amorphous gallium-zinc oxide (2:1 Ga:Zn), O atom (neighbours Ga at 1.82 Å (which has 5 O), Zn at 1.90 Å (4 O), Zn at 1.94 Å (4 O)), defect-free, quenched sample 3, 1 eV broadening, energy scale calibrated to ZnO's measured peak by r2SCAN with a full core hole (remark: such values missed their lab check; a learned potential made the glass) -> onset of the O K-edge absorption (where the cross-section reaches 0.25 Mb) 532.28 eV, centroid of the O K-edge absorption (over 528 to 548 eV) 538.66 eV, peak energy of the O K-edge absorption (1st of 3 peaks) 535.3 eV, peak energy of the O K-edge absorption (2nd of 3 peaks) 538.5 eV, peak energy of the O K-edge absorption (3rd of 3 peaks) 542.2 eV